Calculated properties

bcc SF6, at 4 gigapascals by LC-ωPBE -> calculated Eg (direct) 15.44 eV
HfTa3 (space group Fm-3m, #225) by sX-LDA -> atomic volume 18 Å^3/atom
HfNb4N5 (space group C2/m) by PET-OMat-S (machine-learned potential) -> Hill shear modulus 117.2 GPa, Young's modulus (Voigt–Reuss–Hill average) 307.0 GPa, Poisson's ratio (Voigt–Reuss–Hill average) 0.310, longitudinal sound velocity vl (polycrystalline) 6.815 km s⁻¹, transverse elastic wave velocity in the polycrystal 3.577 km s⁻¹, ΘD (elastic) 531.7 K
Mn3Pt (space group P-4m2, #115), under uniaxial strain of +1.6% in the [100] direction by DFT (PBEsol) -> near-Fermi-level density of states (DOS, window half-width ≈ 0.4 eV) 1.079 states/eV per atom, maximum local spin moment 2.653 μ_B, E_strain 1.681 meV per atom, uniaxial tensile stress (negative in compression) 2.728 GPa [observed: unstrained Mn3Pt (cubic, Pm-3m): ordered moment = 3 μB (for Mn, 77 K)]
FeRh4CuGa2 (space group P4/mmm, #123) by MGGAC -> near-Fermi-level density of states (DOS, window half-width ≈ 0.2 eV) 0.383 states/eV per atom, spin polarisation of the electronic states near the Fermi level -28.06 %, maximum local spin moment 3.447 μ_B
Ti4MnPd3 (space group P4/mmm, #123) by MACE-MPA-0 (machine-learned potential) -> formation energy from the elements -0.5 eV per atom
HgZnSeTe (space group C2, #5), P1 site ordering, fraction of unlike pairs = 50% by MACE-MPA-0+D3(BJ) (machine-learned potential) -> formation energy from the elements -0.3 eV per atom
SmCuGe (space group Cmcm, #63) by PET-OMat-S (machine-learned potential) -> bulk modulus B 83 GPa